Ca2P6O17 (space group P2_1) was studied in r2SCAN shifted to the HSE06 gap, where its onset of direct absorption at 1 per μm equals 8.15 eV, its computed onset above band gap equals 0.77 eV, its onset of direct absorption at 10 per μm equals 9.29 eV, its direct absorption at 589 nm equals 0.00 per μm and its efficiency of an ideal solar cell 0.5 μm thick by direct absorption equals 0.0 %. PbC4N6 (space group Pnma) was studied in r2SCAN shifted to the HSE06 gap, where its onset of direct absorption at 1 per μm equals 4.78 eV, its computed onset above band gap equals 0.01 eV, its onset of direct absorption at 10 per μm equals 4.79 eV, its direct absorption at 589 nm equals 0.00 per μm and its efficiency of an ideal solar cell 0.5 μm thick by direct absorption equals 0.0 %. C6H12N2O2S (space group P-1) was studied in r2SCAN+rVV10 shifted to the HSE06 gap, where its onset of direct absorption at 1 per μm equals 5.09 eV, its computed onset above band gap equals 0.17 eV, its onset of direct absorption at 10 per μm equals 5.31 eV, its direct absorption at 589 nm equals 0.00 per μm and its efficiency of an ideal solar cell 0.5 μm thick by direct absorption equals 0.0 %. Pb2Cu(AsO4)2 (space group C2/m) was studied in r2SCAN shifted to the HSE06 gap, where its onset of direct absorption at 1 per μm equals 3.96 eV, its computed onset above band gap equals 0.10 eV, its onset of direct absorption at 10 per μm equals 3.96 eV, its direct absorption at 589 nm equals 0.00 per μm and its efficiency of an ideal solar cell 0.5 μm thick by direct absorption equals 0.0 %. Within r2SCAN shifted to the HSE06 gap, the cesium rubidium plutonium fluoride Cs3Rb2PuF9 (space group P-3m1) is found to have an onset of direct absorption at 1 per μm of 5.10 eV, a computed onset above band gap of 1.15 eV, an onset of direct absorption at 10 per μm of 7.74 eV, a direct absorption at 589 nm of 0.00 per μm and an efficiency of an ideal solar cell 0.5 μm thick by direct absorption of 0.0 %. Within r2SCAN+rVV10 shifted to the HSE06 gap, C2H20CdN6O12S2 (space group P-1) is found to have an onset of direct absorption at 1 per μm of 6.83 eV, a computed onset above band gap of 0.62 eV, an onset of direct absorption at 10 per μm of 7.28 eV, a direct absorption at 589 nm of 0.00 per μm and an efficiency of an ideal solar cell 0.5 μm thick by direct absorption of 0.0 %. C26H24MnN6O2S2 (space group P-1) was studied in r2SCAN+rVV10 shifted to the HSE06 gap, where its onset of direct absorption at 1 per μm equals 4.45 eV, its computed onset above band gap equals 1.05 eV, its onset of direct absorption at 10 per μm equals 4.75 eV, its direct absorption at 589 nm equals 0.00 per μm and its efficiency of an ideal solar cell 0.5 μm thick by direct absorption equals 0.2 %. Y2(SO4)3 (space group R-3c) was studied in r2SCAN shifted to the HSE06 gap, where its onset of direct absorption at 1 per μm equals 7.80 eV, its computed onset above band gap equals 0.02 eV, its onset of direct absorption at 10 per μm equals 7.88 eV, its direct absorption at 589 nm equals 0.00 per μm and its efficiency of an ideal solar cell 0.5 μm thick by direct absorption equals 0.0 %. Within r2SCAN+U shifted to the HSE06 gap, Sr2CrO4 (space group P21/m) is found to have an onset of direct absorption at 1 per μm of 3.51 eV, a computed onset above band gap of 0.02 eV, an onset of direct absorption at 10 per μm of 3.56 eV, a direct absorption at 589 nm of 0.00 per μm and an efficiency of an ideal solar cell 0.5 μm thick by direct absorption of 1.2 %. Ba2Zn(BO3)2 (space group C2/m) was studied in r2SCAN shifted to the HSE06 gap, where its onset of direct absorption at 1 per μm equals 6.34 eV, its computed onset above band gap equals 0.63 eV, its onset of direct absorption at 10 per μm equals 7.42 eV, its direct absorption at 589 nm equals 0.00 per μm and its efficiency of an ideal solar cell 0.5 μm thick by direct absorption equals 0.0 %. Within r2SCAN+U+rVV10 shifted to the HSE06 gap, the magnesium iron chloride Mg5FeCl12 (space group C2/m) is found to have an onset of direct absorption at 1 per μm of 5.28 eV, a computed onset above band gap of 1.52 eV, an onset of direct absorption at 10 per μm of 7.28 eV, a direct absorption at 589 nm of 0.00 per μm and an efficiency of an ideal solar cell 0.5 μm thick by direct absorption of 0.0 %. Within r2SCAN shifted to the HSE06 gap, PbTiWO6 (space group P-31c) is found to have an onset of direct absorption at 1 per μm of 3.72 eV, a computed onset above band gap of 0.89 eV, an onset of direct absorption at 10 per μm of 4.16 eV, a direct absorption at 589 nm of 0.00 per μm and an efficiency of an ideal solar cell 0.5 μm thick by direct absorption of 0.8 %.